Calculated properties

| crystal | symmetry | method | lowest optical-branch frequency at the BZ center (negative for an imaginary mode) [1/cm] |
|---|---|---|---|
| BaRhPd2Ga4 | R-3m | MACE-MPA-0 (machine-learned potential) | 59.43 |
| Pd5Sn | C2/m | PET-OMat-S (machine-learned potential) | 96.16 |
| La2CoRhO6 | R-3 | PET-OMat-S (machine-learned potential) | 61.57 |
| RuPtZnAl | F-43m | PET-MAD-S 1.6 (machine-learned potential) | 168.4 |
| Hf3MnIr2 | P4/mmm | PET-OMat-S (machine-learned potential) | 64.16 |
| La2Hf2O5Se2 | I4/mmm | PBEsol | 43.90 |
| WNi2 | P6/mmm | MEAM (force field) | 234.7 |
| HfTa5Mo4 | P4/mmm | SevenNet-l3i5 (machine-learned potential) | 37.39 |